Compound  Symmetry  Case  Method  Remark  Result
Hf4ZrS8Te2  P3m1  -  optB86b-vdW  -  density of states within about 0.4 eV of the Fermi energy 0.257 states/eV per atom
NaLi2Rh3S6  R-3  -  r2SCAN  doubtful  average electron effective mass 0.61 m₀
Y2SnTe4  P-1  P-1 order  r2SCAN  -  ΔE vs. C2/m order 0.653 meV/atom
Nb4CrCuB4  #83  -  PBEsol+SOC  -  density of states within about 0.2 eV of the Fermi energy 0.245 states/eV per atom
SrPd2In  #194  -  WC  doubtful: it includes the strain energy of another functional's geometry  heat of formation -0.6 eV atom⁻¹
K2CdCl4  C2/m  -  r2SCAN  -  average electron effective mass 0.46 m₀
TiMoS2Se2  #156  [11-20] axis strained by +3%, remaining dimensions unchanged  GFN1-xTB (tight binding)  doubtful: it relaxed to a cell whose proportions differ from the given one's by over 8%  E(ε) − E(0) 6.144 meV/atom; applied uniaxial stress (σ > 0 for tension) 3.338 GPa
Sn3CdS4  #221  in the Sn3ZnS4 lattice  PBEsol  -  K0 75 GPa
CdZn3Se2Te2  Pmm2  -  optB88-vdW  -  calculated Eg 0.6 eV
SrMoFeP2  #119  -  PBEsol  -  transverse acoustic velocity vT in polycrystalline form 2.531 km/s; θD from elastic constants 323.0 K
Cd3STe2  #44  -3% (001) biaxial strain, out-of-plane dimension fixed  PBEsol  -  average electron effective mass 0.08 m₀
Mg2BeCd2HgTe6  Pm  -  PET-OMat-S (machine-learned potential)  -  volume 33 Å^3/atom
RuNi3  #221  -  LDA  -  volume 11 Å^3/atom
VRe  #74  -  PBEsol  -  K0 304 GPa
LaHO2  #11  -  HSE06  -  calculated Eg 5.5 eV
ZrSnS4  #115  uniaxial [001] strain of -3%  HSE06  -  calculated Eg 1.9 eV